| compound | symmetry | method | remark | magnetic moment [μB per atom] |
|---|---|---|---|---|
| InNi2U2 | #127 | DFT (r2SCAN) | - | 0.00 |
| B6BeV2 | #191 | DFT (r2SCAN) | - | 0.00 |
| ScCu2Be | Fm-3m | DFT (r2SCAN) | - | 0.00 |
| BO3Tm | #167 | DFT (PBE) | 4f moments left out | 0.00 |
| BaGa2GeSe6 | P1 | r²SCAN+rVV10 | - | 0.00 |
| Mg2N2Sr | #164 | r²SCANh | - | 0.00 |
| F6Na2Tc | #164 | DFT (r2SCAN) | - | 0.00 |
| CaIr6Y2 | #141 | DFT (PBE) | - | 0.00 |
| CuF4Li | #14 | r²SCAN+rVV10 | - | 0.00 |
| Ag2ZnCl4 | I-42m | HSEsol | - | 0.00 |
| half-Heusler HfPdSn | - | DFT (PBEsol) | - | 0.00 |
| Cu2O2Sr | #141 | r²SCANh | - | 0.00 |
| AgF6LiZn | #163 | DFT (r2SCAN) | - | 0.00 |
| BeGaMnNi | #216 | DFT (r2SCAN) | - | 1.01 |
| Ni16Si7Zr6 G-phase | - | DFT (r2SCAN) | - | 0.00 |
| Fe2O8RuSr3 | #123 | DFT (r2SCAN) | - | 0.00 |